Computed values

According to r2SCAN+rVV10, CuNiSbS₃ (space group P2₁2₁2₁) has a bulk elastic modulus of 62 GPa.
At the DFT (r2SCAN) level, Tm2CdIn5 (space group P4/mmm) shows a bulk elastic modulus of 64 GPa.
At the DFT (r2SCAN) level, In2SnSe (space group I-42d) shows a bulk elastic modulus of 40 GPa.
At the DFT (r2SCAN) level, V₈N (space group P4₂/mnm) shows a bulk elastic modulus of 214 GPa.
At the r2SCAN+rVV10 level, Hg3BeS4 (space group I-42m) shows a bulk elastic modulus of 70 GPa.
According to DFT (r2SCAN), HfTi₃N₄ (space group Pm3̄m) has a bulk elastic modulus of 291 GPa.
According to r2SCAN+rVV10, Ag₂ZnIn₂S₅ (space group Cm) has a bulk elastic modulus of 65 GPa.
At the DFT (r2SCAN) level, DyCuSn₂ (space group P4/nmm) shows a bulk elastic modulus of 72 GPa.
According to DFT (r2SCAN), Ca₃AuGe₃ (space group Pmmn) has a bulk elastic modulus of 56 GPa.
According to DFT (r2SCAN), Sc3Ni2Zn3 (space group Cmcm) has a bulk elastic modulus of 100 GPa.
At the r2SCAN+rVV10 level, silicon monotelluride (space group Cmc2₁) shows a bulk elastic modulus of 29 GPa.
According to r2SCAN+rVV10, AgCuHgSnS₄ (space group I4̄) has a bulk elastic modulus of 68 GPa.